Computed values

Crystal, Symmetry, experiment, Theory, Shear modulus [GPa], Young's modulus [GPa], Poisson ratio, Density [g/cm³], Hydrostatic bulk modulus [GPa], Universal anisotropy index
nevskite (BiSe), "P-3m1, No. 164", "density = 8.31 g/cm³ (nevskite, from X-ray cell)", r²SCAN+rVV10, 18.5, 47.4, 0.28, 7.96, 32.5, 2.0